Formula; Space group; Case; Functional; Calculated smallest direct gap [eV]
rhombohedral B2PSb; R3m; -; WC; 0.997
orthorhombic LaYMo2N6; Amm2; -2.25% biaxial (010) strain at constant perpendicular cell length; DFT (r2SCAN); 1.139